DFT results

r2SCAN ΔSCF on r2SCAN+rVV10 geometries run on clean Cu(110), O atom (in OH; bonded to H, and to 2 Cu of the surface) of the adsorbed product of the step H2O → OH* + H* (H2O dissociates at a bond to H), at a coverage of 0.93/nm² (remark: not checked against measurements; the product may have lower forms) finished: core-level O 1s binding-energy shift (relative to O bonded to 2 H in gaseous H2O, after adding the adsorbate-free surface's work function) = -4.97 eV, initial-state part of the O 1s shift (relative to O bonded to 2 H in gaseous H2O, after adding the adsorbate-free surface's work function) = -0.10 eV, final-state (screening) part of the O 1s shift (relative to O bonded to 2 H in gaseous H2O, after adding the adsorbate-free surface's work function) = -4.87 eV
r2SCAN ΔSCF on HSE06 geometries run on amorphous HfO2/amorphous Al2O3 heterostructure, O atom (bonded to 2 Al at 1.70 to 1.76 Å with an angle of 145°; 4.4 Å from the defect's centre; 5.5 Å into the amorphous Al2O3 from the other interface) at an O vacancy (charge 0; 4.2 Å into the amorphous Al2O3 from the interface) in a stack (remark: atoms' shifts narrowly missed their lab check; one small model of the interface; not converged with the cell's size) finished: core-level O 1s binding-energy shift (relative to the same atom without the defect) = 0.16 eV